{"compound": "δ-tungsten mononitride (112̄0)", "space_group": "P6̄m2, hexagonal", "system": "5.7 Å film", "method": "revPBE", "remark": "doubtful: it includes the strain energy of another functional's geometry", "surface energy [J/m²]": 1.64}
{"compound": "NiAl₆ (112̄0)", "space_group": "R3̄m, rhombohedral", "system": "7.0 Å film", "method": "DFT-PBEsol", "surface energy [J/m²]": 1.28}
{"compound": "trilithium arsenide (111)", "space_group": "Pm3̄m, cubic", "system": "11.4 Å film", "method": "DFT (r2SCAN)", "remark": "doubtful: it includes the strain energy of another functional's geometry", "surface energy [J/m²]": 0.43}
{"compound": "anatase-type tin(IV) oxide (100)", "system": "8.0 Å film", "method": "DFT (r2SCAN)", "remark": "doubtful: it includes the strain energy of another functional's geometry", "surface energy [J/m²]": 1.21}
{"compound": "Si₃CGe₂ (100)", "space_group": "Imm2, orthorhombic", "system": "3.6 Å film", "method": "DFT-PBE", "remark": "doubtful: it includes the strain energy of another functional's geometry", "surface energy [J/m²]": 0.76}
{"compound": "SnGe₄STe₄ (112̄0)", "space_group": "R3m, rhombohedral", "system": "8.4 Å film", "method": "DFT-PBE", "surface energy [J/m²]": 0.21}
{"compound": "MgAl2Si2", "space_group": "P-3m1", "system": "(11-20) surface, 4.1 Å film", "method": "PET-OMat-S (machine-learned potential)", "surface energy [J/m²]": 0.82}
{"compound": "FeB-type TiSi", "space_group": "Pnma", "system": "(001) surface, 7.4 Å film", "method": "PET-OMAD-S (machine-learned potential)", "surface energy [J/m²]": 2.49}
{"compound": "Ti", "space_group": "P6/mmm", "system": "(0001) surface, 9.3 Å film", "method": "DFT-PBEsol", "surface energy [J/m²]": 2.05, "lab value": "Ti (P63/mmc): mean surface energy = 1.7 J/m²"}
{"compound": "HfTiN", "space_group": "Pmn21", "system": "(100) surface, 6.3 Å film", "method": "BLYP", "remark": "doubtful: it includes the strain energy of another functional's geometry", "surface energy [J/m²]": 2.02}
{"compound": "Ga2AlAs3", "space_group": "P3m1", "system": "(11-20) surface, 8.0 Å film", "method": "PET-OMat-S (machine-learned potential)", "surface energy [J/m²]": 0.60}
{"compound": "cuprostibite (dicopper antimonide)", "system": "(001) facet, 12.3 Å film", "method": "DFT-PBE", "surface energy [J/m²]": 0.46}